Computed values

compound & symmetry & case & theory & remark & result \\
\hline
rock-salt NiO & - & (1 1 0) facet, slab thickness = 7.2 Å & rev-vdW-DF2 & doubtful & density of states N(E) averaged over approximately E$_F$ ± 0.2 eV 0.970 states/eV per atom \\
CHf$_2$Si & No. 44 & - & rev-vdW-DF2 & - & density of states N(E) averaged over approximately E$_F$ ± 0.2 eV 0.729 states/eV per atom; average Fermi velocity 3.294 10⁵ m/s \\
(11-20) rhombohedral Li2Mg4CoAu surface & R-3m & 9.0 Å slab & PBEsol & - & density of states N(E) averaged over approximately E$_F$ ± 0.2 eV 0.572 states/eV per atom \\
ReTi & No. 65 & (0 1 0) facet, slab thickness = 9.1 Å & PBE & - & density of states N(E) averaged over approximately E$_F$ ± 0.2 eV 1.228 states/eV per atom \\
AuAg & P-6m2 & (11-20) surface, 10.2 Å film & PBEsol & doubtful & density of states N(E) averaged over approximately E$_F$ ± 0.2 eV 0.325 states/eV per atom \\
As$_2$BaCo$_2$ & No. 139 & (1 0 1) facet, slab thickness = 3.7 Å & PW91 & - & density of states N(E) averaged over approximately E$_F$ ± 0.2 eV 1.019 states/eV per atom; spin polarisation of the electronic states near the Fermi level -57.18 %; maximum spin magnetic moment on a single atom 0.929 Bohr magnetons \\
NZr & No. 194 & (10$\bar{1}$0) facet, slab thickness = 11.0 Å & PBE & - & density of states N(E) averaged over approximately E$_F$ ± 0.2 eV 0.391 states/eV per atom \\
rock-salt GeC & Fm-3m & (001) surface, 10.9 Å film & PBEsol & doubtful & density of states N(E) averaged over approximately E$_F$ ± 0.2 eV 0.332 states/eV per atom \\
TiP-type AsZr & No. 194 & (11$\bar{2}$0) facet, slab thickness = 9.5 Å & PBEsol & - & density of states N(E) averaged over approximately E$_F$ ± 0.2 eV 0.570 states/eV per atom \\
Ni$_3$Si & No. 221 & (1 1 1) facet, slab thickness = 8.0 Å & PBEsol & - & density of states N(E) averaged over approximately E$_F$ ± 0.2 eV 1.002 states/eV per atom \\
ZrTaN2 & P-6m2 & (11-20) surface, 7.7 Å film & PBE & - & density of states N(E) averaged over approximately E$_F$ ± 0.2 eV 0.596 states/eV per atom \\
SrNi2Ge2 & I4/mmm & (101) surface, 7.7 Å film & PBEsol & - & density of states N(E) averaged over approximately E$_F$ ± 0.2 eV 0.597 states/eV per atom \\
C$_2$TaTi & No. 123 & (1 1 0) facet, slab thickness = 4.4 Å & AM05 & - & density of states N(E) averaged over approximately E$_F$ ± 0.2 eV 0.357 states/eV per atom \\
CHf$_3$N$_3$Zr & No. 160 & (11$\bar{2}$0) facet, slab thickness = 6.5 Å & r2SCAN & - & density of states N(E) averaged over approximately E$_F$ ± 0.2 eV 0.469 states/eV per atom \\
hexagonal GaMn$_3$ & - & (0001) facet, slab thickness = 4.2 Å & PBE & doubtful: the cells may be in different spin or electronic states, so their differences needn't come from the stated change & density of states N(E) averaged over approximately E$_F$ ± 0.2 eV 1.500 states/eV per atom \\
HfTa2C3 & P-3m1 & - & WC & - & density of states N(E) averaged over approximately E$_F$ ± 0.2 eV 0.271 states/eV per atom \\